crystal; symmetry; system; theory; remark; result
SrNbF7; No. 11; at a temperature of 300 K; r²SCAN; -; "median phonon MFP for thermal transport 2.6 nm; v_median of heat-carrying phonons 2.1 km/s; median phonon lifetime (heat-carrying modes) 1.4 ps"
Nb3Se4; No. 176; at a temperature of 600 K; r²SCAN; "metallic, and in good metals electrons carry most of the heat; by r2SCAN, their part is 1.9 W/(m K) at 300 K; the lattice part leaves out scattering by electrons, so may be too high"; "a-axis phonon thermal conductivity κ_ph 1.5 W/(m·K); lattice thermal conductivity along [010] 1.5 W/(m·K); phonon thermal conductivity parallel to c 4.1 W/(m·K)"